crystal	symmetry	case	method	remark	result
YBi2AlO6	R3	-	DD-RSH-CAM with spin-orbit coupling	-	calculated bandgap 4.32 eV
Cu2NiGeO4	C2/m	-	DFT-HSE06	-	magnetization M 0.00 Bohr magnetons per atom
rhombohedral Al₄As₅Ga	R3m	-	DFT-r2SCAN	-	bulk modulus B 75 GPa
GaGe8As	R3m	-	DFT-HSE06	-	calculated min. direct gap 0.74 eV
tetragonal Ge₂Hf₂NiPd(001)	P-4m2	nonmagnetic calculation	DFT-r2SCAN	may be polar	surface energy 1.79 J/m^2
orthorhombic Er₂S₅Sn	Imm2	-	DFT-r2SCAN	-	volumetric mass density 4.95 g/cm^3; energy relative to competing phases 33 meV atom⁻¹
tetragonal BiLaO₄Th₂	P4/nmm	-	DFT-HSE06	-	volume per atom 19.0 Å³ per atom
cubic CoGaLiNb	F-43m	carriers: electrons	full matrix elements in PBEsol, on HSE06's bands	-	μ_n computed using full matrix elements 15 cm²/(V s)